First-principles data

gaseous Si(NH2)(OMe) (name: amido(methoxo)silicon) was studied in G0W0@ωB97X-D3(BJ)//ωB97X-D3(BJ), where its IE of occupied level 7, numbered from the top with degenerate levels merged equals 17.1 eV and its IE of occupied level 8, numbered from the top with degenerate levels merged equals 17.7 eV. Within transition-state theory on rev-vdW-DF2//r2SCAN+rVV10, the reaction Ga(C2H5)3(g) → Ga(C2H5)2* + C2H5* (dissociative adsorption; Ga(C2H5)2 goes to the Sb atom and C2H5 to the In atom) at two bonded surface atoms (bare In and bare Sb) on bare InSb(110) surface (1.80 nm² supercell) (remark: r2SCAN+rVV10 missed its lab check on barriers) is found to have a log10(k/s⁻¹) from the adsorbed state at 300 °C of 9.4, a log10(k/s⁻¹) from the adsorbed state at 400 °C of 9.8 and a log10(k/s⁻¹) from the adsorbed state at 500 °C of 10.1. Within ωB97M-V/SMD//B3LYP-D4, the second transition state in the aqueous cleavage of the Si-H bond of SiF3-H by F⁻ with NH4⁺ (3 further explicit waters, etchant at 1 mol/L, its parts already together, associative path; at this point: Si-O forms) is found to have a Si(central)–H(leaving) Wiberg index of 0.82, a net atomic charge of the silicon centre from intrinsic atomic orbitals of 1.79 e, a leaving-hydrogen IAO charge of -0.26 e and a WBI of the forming Si–O bond of 0.08. La-doped wurtzite Zn0.67Mg0.33O with La on 4.17% of cation sites and charge-compensating vacancies on 2.08% of cation sites (fully relaxed, one Zn29Mg16La2O48 SQS, lowest unconstrained polarization switching pathway found for 48 f.u.) was studied in HSE06 on r2SCAN+rVV10 geometries, where its theoretical bandgap (at the transition state) equals 3.42 eV. Within DFT (r2SCAN), the perfect dislocation of pure screw character in cubic AlAs (space group F-43m) (Burgers vector 1/2⟨110⟩, line along ⟨110⟩, core structure: shuffle set, in the middle of a six-membered ring, dipole array with cores 20 Å apart) (remark: not checked against measurements) is found to have a minimum bond angle at the core of 90 deg, a maximum bond angle at the dislocation core of 131 deg, a min. ΔV_Voronoi/V_bulk at the core of -2.4 % and a maximum Voronoi volumetric strain of an atom in the core, relative to bulk of 1.1 %. Within HSE06 ΔSCF on r2SCAN geometries, an In atom (with a share of the trapped electrons; neighbours O at 2.18, 2.24, 2.30 and 2.30 Å; nearest metal Zn at 3.05 Å; 1.75 Å from the defect) at an O vacancy (charge 0; the missing O was bonded to 2 In and 1 Zn; nearest metals In at 1.7 Å, In at 2.2 Å, Zn at 2.4 Å, In at 3.0 Å and In at 3.1 Å) in amorphous In-Ga-Zn oxide (In:Ga:Zn = 2:1:3) (remark: not checked against measurements; a learned potential made the glass) is found to have an indium 3d core-level binding energy minus its mean value in the film without defects of -0.35 eV. The reaction B-C + CH3OH → B-OCH3 + H-C of one molecule with one B-C bond in amorphous SiBCN with 8% H (modelled as Si28B24N54C8H10) (at the bond with the lowest transition state found) was studied in rev-vdW-DF2 on r2SCAN+rVV10 geometries (remark: barely checked against measurements; the glass is a bond-switching model; this glass's gap and easiest reactions may be those of defects; probably about 0.2 eV too low, to judge by coupled cluster on molecules; the molecule may have easier ways to react), where its energy barrier relative to the most stable pre-reaction complex at the bond equals 1.61 eV. Within r2SCAN on r2SCAN+rVV10 geometries, a C atom (bonded to 3 H and C; C-C 1.52 Å) of intact adsorbed GaEt3 on OH-terminated m-ZrO2(-111) (4.5 bridging OH nm⁻²) (surface coverage 0.75 nm⁻²) (remark: a bond of the surface opens) is found to have a C Bader charge (ground state) of 0.00 e, a final-state partial charge on C from Bader analysis, including the charge of the core hole of -1.08 e and an increase in the adsorbate's Bader electron population with the core hole (an overestimate of the charge transfer) of 0.11. Within hybrid DFT (HSE06), the Br-decorated Ge dangling-bond defect (two Ge-Ge back bonds, one Ge-O back bond) close to the Ge(001)-GeO2 interface (located in Ge, interface 1 at a distance of 0.8 Å) (remark: one site in one model; shallow levels aren't counted; a lower structure may be missing) is found to have a Fermi-level-independent charge state within the band gap of Ge of 0.00 e. Within ωB97X-D3(BJ), the transition state of the gas-phase protolysis TaI5 + (CH3)3CNH2 → Ta((CH3)3CNH)I4 + HI (singlet path) is found to have an incipient H–I bond distance of 1.71 Å and a Mayer bond order of the forming H-I bond of 0.73. Si-Si bond cleavage in the anion SiF3-SiH2BH3⁻ by HF2⁻ in aqueous solution (B-doped Si cluster model) (3 further explicit waters, etchant at 1 mol/L) was studied in PBE0-D3(BJ)/SMD//B3LYP-D4 (remark: this method missed its lab check; continuum solvation is poor at so high a charge), where its reactant-complex free energy at 25 °C, referenced to the free reactants equals 33.0 kJ mol⁻¹ and its ΔGPC relative to isolated reactants (T = 25 °C) equals -102.0 kJ mol⁻¹. Within DFT (r2SCAN), Ni hopping between interstitial positions in tetragonal Ta (space group P4_2/mnm) (remark: not checked against measurements; a lower path may be missing; activation energies built on it missed their lab check) is found to have a migration energy along [001] of 1.07 eV and an upper bound on the migration barrier for three-dimensional diffusion of 1.12 eV.